Crystal, Space group, Method, Remark, Result
half-Heusler LiAlGe, -, r²SCAN, -, electronic contribution to the dielectric constant 13.5; ε_ionic 3.42; index of refraction 3.67; refractive index anisotropy (Δn) 0.000; sub-gap reflectivity R 0.327; electronic polarisability 10.2 Å³ per formula unit
double perovskite Sr₂AlNbO₆, -, r²SCAN, without LO-TO splitting, highest phonon wavenumber at q = 0 (without LO–TO splitting) 849 1/cm
MgZn₂MoN₄, I4̄2m, r²SCAN, -, highest infrared-active longitudinal optical mode frequency 826 1/cm
double perovskite Ba₂ScTaO₆, Fm3̄m, r²SCAN, -, Fröhlich coupling constant α for electrons 2.32; e⁻ polaron binding energy 176 meV; electron effective mass including polaronic renormalisation 1.1 m0; hole Fröhlich parameter αh 3.77; E_bind of the hole polaron 293 meV; m* (hole polaron) 5.1 m0